DFT results

[r2SCAN] Bi3In5S12 in C2/m, monoclinic: bulk elastic modulus = 46 GPa
[r2SCAN] KTl2Zn2F7 in I4/mmm, tetragonal: conduction-band density-of-states effective mass = 3.2 m0, electron effective density of states (Nc) at 300 K = 1.4e+20 cm^-3, energy separation between the two lowest conduction bands = 0.00 eV, effective mass of holes = 2.0 m0, m*_DOS,h = 4.9 m0, effective density of states for holes at T = 300 K = 2.7e+20 cm^-3
[r2SCAN+U] NaIn2MoF8 in C2/m: VBM offset between the two spin channels = 0.35 eV, energy of the other spin channel's band edge above the conduction band minimum = 0.03 eV
[r2SCAN] Ca3Pt2As4 in C2/m: ħω_p (intraband, unscreened) = 3.41 eV, lowest bare plasma energy over all polarisations = 1.83 eV, lowest plasmon frequency = 15.32 eV, solar absorptance of an opaque sample = 58 %, T_vis of a 10 nm film = 30 %, spectral width of the hyperbolic regime = 0.41 eV
[r2SCAN] Li4PdSbO6 in C2: energy above the hull (EAH) = 51 meV per atom, cohesive energy = 4.21 eV per atom, crystallographic density D_x = 5.08 g/cm^3, energy of formation including the spin-orbit interaction = -1.708 eV per atom
[r2SCAN+rVV10] RbAg4Br7 in Immm: interband ε_2 at 0.5 eV = 13, interband ε_2 at 0.75 eV = 4.3, interband ε_2 at 1 eV = 9.2, interband ε_2 at 1.25 eV = 7.8, interband ε_2 at 1.5 eV = 1.2, interband ε_2 at 2 eV = 0.84
[r2SCAN] RhPtZnGa in F-43m, cubic: mean Bader basin volume V_Bader of Rh = 16.0 Å^3, mean Bader basin volume V_Bader of Pt = 18.7 Å^3, mean Bader basin volume V_Bader of Zn = 10.0 Å^3, mean Bader basin volume V_Bader of Ga = 10.6 Å^3
[r2SCAN] SrPd2Si2 in P4/nmm, tetragonal: occupation n_4d per Pd atom = 9.3, normalized first moment of the occupied Pd 4d projected density of states about E_F = -3.91 eV, occupation n_3p per Si atom = 3.0, normalized first moment of the occupied Si 3p projected density of states about E_F = -3.12 eV
[r2SCAN+rVV10 shifted to the HSE06 gap] Cs2RbBr3 in Immm, orthorhombic: threshold energy for direct absorption of 1 per micrometer = 5.55 eV, calculated excess of the optical onset over the energy gap = 0.02 eV, threshold energy for direct absorption of 10 per micrometer = 6.22 eV, α_dir(589 nm) = 0.00 per μm, ideal solar conversion efficiency of a 0.5 micron thick PV cell without phonon-assisted absorption = 0.0 %
[r2SCAN] Sr2AuAl3 in Fmmm, orthorhombic: minimum gold–aluminum bond distance d_min = 2.60 Å, minimum strontium–gold bond distance d_min = 3.39 Å, minimum strontium–aluminum bond distance d_min = 3.40 Å
[r2SCAN] AgCuO2 in P21/c, monoclinic: K/μ = 3.11, longitudinal elastic wave velocity (v_l) = 4.44 km/s, shear sound velocity = 2.11 km/s, average elastic wave velocity v_m = 2.37 km/s, T_Debye = 312 K, minimum lattice contribution to the thermal conductivity = 0.94 W/m-K
[r2SCAN+U+rVV10] CsCoAsCl6 in C2, monoclinic: magnetic moment per atom = 0.33 μB/atom